Computed values

Compound, Space group, System, Theory, Remark, Surface energy [J/m2]
Al5Ni2TaTi2 (101) surface, #127, 7.1 Å film, DFT-r2SCAN, -, 2.32
Cd2SSe2Zn (11-20) surface, #156, 6.2 Å film, DFT-HSE06, -, 0.36
Au2CoPdSn4 (010) surface, #12, 6.2 Å film, DFT-r2SCAN, -, 0.96
Br3Cs (010) surface, #62, 13.1 Å film, r2SCAN+SOC, doubtful: it includes the strain energy of another functional's geometry, 0.09
ordered Zr0.5Ti0.5Pd (110) surface, #123, 8.7 Å film, DFT-HSE06, doubtful: it includes the strain energy of another functional's geometry, 1.60
AcCsTe2 (11-20) surface, #166, 4.8 Å film, DFT-PBEsol, -, 0.38
α-CrO4Sr2 (001) surface, -, 12.6 Å film, DFT (LDA), doubtful: it includes the strain energy of another functional's geometry, 0.79
Co3Fe5Pd2 (101) surface, #123, 5.4 Å film, DFT-PBEsol, -, 2.53
B4Nb3 (010) surface, #71, 8.2 Å film, r2SCAN+rVV10, -, 4.15
Ba3Sn2, P43212, "(100) surface, 13.1 Å film", PBEsol+D3(BJ), doubtful: it includes the strain energy of another functional's geometry, 0.82
Co2IrPt (100) surface, #129, 3.7 Å film, DFT-PBEsol, -, 2.66
AuMgSr (001) surface, #62, 13.4 Å film, DFT-r2SCAN, -, 0.71